- OH-terminated amorphous SiO2 (4.1 OH nm⁻²), reaction O-H* + B2H6 → O-BH2* + BH3* + H2 (with further changes of bonds), at a gas pressure of 10 Pa, in a 1.45 nm² simulation cell: transition-state theory on r²SCAN+rVV10 (remark: this method missed its lab check on sticking probabilities; one patch of a glass that a learned potential made; other bonds change too; the slab has a lower form) log10 of the net rate per site in s⁻¹, ignoring competing reactions (150 °C) -5.9, log10 of the net rate per site in s⁻¹, ignoring competing reactions (250 °C) -4.6, log10 of the net rate per site in s⁻¹, ignoring competing reactions (350 °C) -3.7, log10 of the net rate per site in s⁻¹, ignoring competing reactions (450 °C) -3.0
- amorphous In-Zn oxide (In:Zn = 1:2), O atom (bonded to 3 In and 1 Zn; 3.09 Å from the defect) at an O vacancy holding one H (charge -1; as H on metal; the missing O was bonded to 2 In and 2 Zn; nearest metals Zn at 1.9 Å, Zn at 2.0 Å, In at 2.2 Å, In at 2.4 Å and Zn at 3.3 Å): HSE06 on r²SCAN geometries (remark: such values missed their lab check; a learned potential made the glass; it may ionize in a larger cell; metals trap two of the electrons, and in HSE06 such forms are almost never as stable as charge +1; the sign means little, as η is near 1) quadrupole coupling C_Q of ¹⁷O -2.04 MHz
- cubic Y2O3 (Ia-3), Ni on Y's site, in its lowest form at each charge: hybrid DFT (HSE06) (remark: not checked against measurements) transition level above valence band (+1/0) 1.08 eV, pressure coefficient of the transition level's height above the valence band (+1/0) 37 meV/GPa, pressure coefficient of the transition level's depth below the conduction band (+1/0) -9 meV/GPa
- the reaction SiH2* → SiH* + H* on Si-terminated NbSi2(10-12): r²SCAN+rVV10//rev-vdW-DF2 (remark: the same calculation in rev-vdW-DF2 missed its lab check) activation barrier from the adsorbed reactant 0.01 eV
- OH-terminated amorphous HfO2 (6.7 OH nm⁻²), inhibitor layer of methanesulfonic acid (bound by MeSO3H + OH* → CH3SO3* + H2O), surface cell area 1.19 nm²: HSE06-D3(BJ)//r²SCAN+rVV10 (remark: r2SCAN+rVV10 missed its lab check on layers' densities and losses; one patch of a glass that a learned potential made) reaction energy per added molecule (from 0 to 0.8 per nm²) -1.43 eV, reaction energy per added molecule (from 0.8 to 1.7 per nm²) -1.25 eV, reaction energy per added molecule (from 1.7 to 2.5 per nm²) -1.29 eV, reaction energy per added molecule (from 2.5 to 3.3 per nm²) -1.09 eV, reaction energy per added molecule (from 3.3 to 4.2 per nm²) -0.38 eV, reaction energy per added molecule (from 4.2 to 5 per nm²) -0.14 eV
- wurtzite AlN with Mg on 4.17% of the cation sites and Ge on 4.17% of the cation sites, stress-free, one quasi-random Al44Mg2Ge2N48 cell: hybrid DFT (HSE06) (remark: the same calculation in r2SCAN+rVV10 missed its lab check) electromechanical coupling kt² 6.9 %
- reaction HCl* → Cl* + H* on Al-terminated θ-CuAl2(001) precovered with 9.6 Cl per nm², supercell area of 1.46 nm²: harmonic transition-state theory on r²SCAN+rVV10//rev-vdW-DF2 (remark: the same calculation in rev-vdW-DF2 missed its lab check on clean surfaces' barriers; the surface itself rearranges; an adsorbed state may be short-lived; the layer has a lower arrangement that the search missed; may include a further rebuilding of the surface) log10 of the backward rate constant in s⁻¹ (300 °C, per site at unit coverages) -0.4
- beta-Ga2O3, Fe interstitial, defect conc. 1E20/cm3, q = +1, 3 unpaired e⁻, directional avg., excl. free-carrier scattering: HSE06 (partly with r²SCAN force constants) + T-matrix and Boltzmann transport (remark: the same calculation in r2SCAN missed its lab check on dopants that give free carriers; the defect's scattering is probably a little low; leaves out scattering by the defect's spin or reorientation; rough, as an atom is too loosely held to be harmonic) lattice thermal conductivity at 300 K (free paths limited by boundaries to 20 nm) 4.82 W/(m K), lattice thermal conductivity at 300 K (free paths limited by boundaries to 100 nm) 7.15 W/(m K), lattice thermal conductivity at 300 K (free paths limited by boundaries to 1000 nm) 10.2 W/(m K)